formula  symmetry  case  theory  remark  result
GdCuO2  R-3m  temperature: 300  Boltzmann equation in PET-OMat, on a structure that the potential relaxed and DFT didn't  without scattering by spins  mean lattice thermal conductivity at 300 K by the Boltzmann equation in a learned potential 14.50 W/(m K); lattice thermal conductivity in its best direction at 300 K by the Boltzmann equation in a learned potential 17.32 W/(m K); lattice thermal conductivity in its worst direction at 300 K by the Boltzmann equation in a learned potential 13.08 W/(m K); ratio of the best direction's lattice thermal conductivity to the worst's at 300 K by the Boltzmann equation in a learned potential 1.32; mean lattice thermal conductivity with one isotope of each element at 300 K by the Boltzmann equation in a learned potential 14.68 W/(m K); lattice thermal conductivity along a at 300 K by the Boltzmann equation in a learned potential 13.08 W/(m K)
intermetallic LaRu2Sn2  #129  -  DFT-r2SCAN  -  net moment 0.00 μB/atom